Simulation summary

BaZn2AlSn (I4mm), (100) surface, 6.9 Å film / r2SCAN+D3(BJ)+SOC / density of states within about 0.2 eV of the Fermi energy 0.434 states/eV per atom
PtPdTe4(110) slab (No. 12), slab thickness = 7.9 Å / r2SCAN+D3(BJ) / density of states within about 0.2 eV of the Fermi energy 0.367 states/eV per atom
SnGeTe3 (Ima2), (010) surface, 6.3 Å film / DFT-LDA / density of states within about 0.2 eV of the Fermi energy 0.313 states/eV per atom
UCuGa(10-10) slab (No. 194), slab thickness = 4.0 Å / HSE / density of states within about 0.2 eV of the Fermi energy 0.389 states/eV per atom / near-E_F spin polarization 11.42 % / largest local spin magnetic moment μ_spin 2.541 μB
PtGaGe (F-43m), (110) surface, 10.5 Å film / WC (remark: doubtful) / density of states within about 0.2 eV of the Fermi energy 0.401 states/eV per atom
In3Te2, (11-20) film, about 9 Å thick / vdW-DF3-opt2 / density of states within about 0.2 eV of the Fermi energy 0.389 states/eV per atom
MgScNi (P4/mmm), (110) surface, 6.7 Å film / DFT-LDA / density of states within about 0.2 eV of the Fermi energy 0.690 states/eV per atom
Pt3Ag2, (0001) film, about 12 Å thick / rev-vdW-DF2 / density of states within about 0.2 eV of the Fermi energy 0.668 states/eV per atom
ordered Mg0.8Zn0.2In (No. 123) / r2SCAN+SOC (remark: doubtful) / density of states within about 0.2 eV of the Fermi energy 0.334 states/eV per atom
BaPdP(11-20) slab (No. 194), slab thickness = 6.2 Å / r2SCAN+SOC / density of states within about 0.2 eV of the Fermi energy 0.848 states/eV per atom
Sc3Rh2, (0001) film, about 11 Å thick, with Zr for the outermost Sc / DFT-LDA / density of states within about 0.2 eV of the Fermi energy 0.803 states/eV per atom
LaAgAl4Ge2(10-10) slab (No. 166), slab thickness = 6.1 Å / mBEEF (remark: doubtful) / density of states within about 0.2 eV of the Fermi energy 0.303 states/eV per atom